Compound, System, Method, Remark, Activation barrier relative to the adsorbed reactants [eV], ΔE‡ measured from the separated reactants [eV], Reverse activation barrier [eV], Overall activation barrier ΔE‡ (largest uphill difference between any state and a subsequent one) [eV]
"SiO₂(101) (α-cristobalite, 4.9 Cl/nm²)", "etch step (*O)3SiCl + HCl(g) → (*O)2SiCl2 + *OH (HCl breaking the Si-O back bond), A_cell = 1.63 nm²", rev-vdW-DF2//r2SCAN+rVV10, r2SCAN+rVV10 missed its lab check on barriers, 1.50, 1.33, 0.51, 1.50